Computed values

Crystal; Space group; System; Method; Remark; Mean electron mass [electron masses]
ordered PbHf0.5Ti0.5O3; P4mm, no. 99; (001) in-plane biaxial strain of +1.6%; GGA-PBEsol; doubtful; 0.84
ordered Mg0.2Zn0.8S0.8Se0.2; R3m, no. 160; (10-10)-plane biaxial strain: +1.5%, cell clamped out of plane; GGA-PBEsol; -; 0.16
KBiTi2O6; Fm-3m, no. 225; under an applied pressure of 6 GPa; GGA-PBE; -; 0.29
SnCO4; Cc, no. 9; -; LAK; -; 0.52